Simulation summary

1. V6GaPt (Pm-3): DFT-LDA (remark: doubtful: it includes the strain energy of another functional's geometry) energy of formation -0.34 eV/atom